Experimentally, CoSi (phase not stated) has a Debye temperature of 625 K (from elastic constants, calculated from measured elastic constants).
Task: estimate the r2SCAN result for rhombohedral cobalt monosilicide (space group R3̄m).
Answer: transverse speed of sound in a polycrystal 3.554 km/s and elastic Debye temperature 541.0 K

Q: What does r2SCAN give for a (101) film of BaRu₂As₂ (about 8 Å thick (on the ordered crystal's own axes), with Sb for the outermost As)?
A: The work function is 4.43 eV.

Q: What does HISS give for a hexagonal Zr₄InC₂S(112̄0) slab (space group P6̄m2) (8.4 Å film)?
A: The work function is 3.03 eV.

Task: estimate the vdW-DF2 result for a monoclinic La₄AuBr₅(0 1 0) slab (space group C2/m) (6.1 Å film).
Answer: theoretical band gap 0.00 eV